Formula & Symmetry & System & Method & Remark & Result \\
\hline
pristine am-Al$_{2}$O$_{3}$ surface & - & Si atom (bonded to N and 3 C) of intact adsorbed SiMe3(NMe2), at a coverage of 0.90/nm² & PBEsol ΔSCF on r2SCAN+rVV10 geometries & its lab check passed, but had no case like this; one small patch, and a learned potential made the glass; at best metastable, as a reacted form is lower & core-level Si 2p3/2 binding energy (from the vacuum level of the adsorbate-free surface, calibrated to one measured line) 106.85 eV \\
cubic Au (gold) & Fm$\bar{3}$m, cubic & Ti diffusion via vacancies, Au-site substitutional–vacancy pair, vacancy also on the Au site & RPBE on r2SCAN geometries & not checked against measurements; sensitive to the numerical settings & top of the highest hop in which the guest moves (above the lowest guest-vacancy pair) 1.09 eV \\
tetragonal MoSi$_{2}$ (moly disilicide) & I4/mmm, tetragonal & Sb diffusion via vacancies, Si-site substitutional–vacancy pair, vacancy also on the Si site & optB86b-vdW on r2SCAN geometries & not checked against measurements; may not be converged with the cell's size & solute-vacancy binding energy (positive if they attract) 0.91 eV \\
amorphous In-Ga-Zn oxide (In:Ga:Zn = 3:1:1) & - & In atom (bonded to 6 O at 2.12 to 2.32 Å), defect-free, quenched sample 5 & r2SCAN with semicore states & such values missed their lab check, which had only other elements; a learned potential made the glass & quadrupole coupling C_Q of ¹¹⁵In 135 MHz \\
pristine molybdenum (110) substrate & - & C atom (bonded to 3 H and Pt) of intact adsorbed Pt(MeCp)Me3, at a coverage of 0.89/nm² & RPBE ΔSCF on r2SCAN+rVV10 geometries & not checked against measurements; partly dissociated, with a bond stretched by over 18% & core-level C 1s binding-energy shift (relative to C bonded to 3 H and Pt in gaseous Pt(MeCp)Me3, after adding the adsorbate-free surface's work function) -1.18 eV \\
e⁻ + TaCl$_{4}$(N,N'-dimethylacetamidinate) → TaCl$_{4}$ + rearranged N,N'-dimethylacetamidinate⁺ + 2 e⁻ in the gas phase & - & Me-amd: N,N'-dimethylacetamidinato & PBE0-D3(BJ)//ωB97X-D3(BJ) & not checked against measurements & thermochemical threshold energy at 0 K 12.19 eV \\
substitutional N at the O site in amorphous InGaZnO$_{4}$ & - & oxygen position formerly bound to two gallium atoms at 1.88 and 1.96 Å, zinc at 2.08 Å and indium at 2.28 Å & HISS & a learned potential made the glass; not checked against measurements, and a related check on crystals missed; a single hole may be bound too weakly; one site in one model; includes a lasting rearrangement of the glass & transition level below conduction band (+1/0) 0.81 eV; transition level above valence band (+1/0) 2.75 eV \\
tetragonal Nb$_{4}$N$_{3}$ & I4/mmm, tetragonal & Ag diffusion via vacancies, Nb-site substitutional–vacancy pair, vacancy also on the Nb site & r2SCAN & not checked against measurements & solute-vacancy binding energy (positive if they attract) 0.47 eV \\